First-principles data

Q: What does SevenNet-0 (machine-learned potential) give for a neutral Sc vacancy in a sheet of ScInS3 (20-atom cell, from the pure elements) (remark: doubtful: the cell, or its vacuum, may be too small for this result)?
A: The defect formation energy is 7.03 eV.

Q: What does PET-OMat-S+D3(BJ) (machine-learned potential) give for neutral V_Zn (site 2 of 2) in BeHg3Zn2Te6 (space group Cm, no. 8) (36-site supercell, all Δμ = 0 relative to the elemental phases)?
A: The defect formation energy is 1.47 eV.

Q: What does PBEsol give for neutral Cu_i in InGaN2 (space group Cc, no. 9) (32-site supercell, all Δμ = 0 relative to the elemental phases)?
A: The defect formation energy is 3.63 eV.

Q: What does PBEsol give for a neutral Zn vacancy in Sc4Rh2PdZn (space group R-3m) (32-atom cell, from the pure elements)?
A: The defect formation energy is 0.79 eV.

Task: estimate the PBEsol result for neutral C_i in Ta6Mo5Co (space group Immm, no. 71) (24-site supercell, all Δμ = 0 relative to the elemental phases).
Answer: defect formation energy 0.11 eV

Task: estimate the PBEsol result for neutral V_Sc (site 2 of 2) in Sc3Ti2TaN6 (space group C2/m, no. 12) (36-site supercell, all Δμ = 0 relative to the elemental phases).
Answer: defect formation energy 4.14 eV

Q: What does PBEsol give for a neutral Zn vacancy in Cu2ZnI4 (space group P-42m) (28-atom cell, from the pure elements)?
A: The defect formation energy is 1.60 eV.

Q: What does SevenNet-0 (machine-learned potential) give for neutral C_i in BaMg2PtAu (space group I4mm, no. 107) (25-site supercell, all Δμ = 0 relative to the elemental phases)?
A: The defect formation energy is 1.56 eV.

Q: What does HSE06 give for neutral V_Ga in InGaS2 (space group I4/mcm, no. 140) (32-site supercell, all Δμ = 0 relative to the elemental phases) (remark: doubtful: it includes the strain energy of another functional's geometry)?
A: The defect formation energy is 4.43 eV.

Task: estimate the r2SCAN result for neutral V_Sc (next to 7 Ag, 1 Bi and 6 Sc) in Sc6Ag5Bi (space group Immm, no. 71) (24-site supercell, all Δμ = 0 relative to the elemental phases).
Answer: defect formation energy 1.42 eV

Task: estimate the HSE06 result for neutral V_As (site 2 of 6) in In4Al3As6Sb (space group Cm, no. 8) (42-site supercell, all Δμ = 0 relative to the elemental phases) (remark: doubtful: it includes the strain energy of another functional's geometry).
Answer: defect formation energy 3.16 eV

Task: estimate the HSE06 result for neutral Ag_Ti in TiRuAgAl (space group I-4m2, no. 119) (36-site supercell, all Δμ = 0 relative to the elemental phases) (remark: doubtful: it includes the strain energy of another functional's geometry).
Answer: defect formation energy 0.40 eV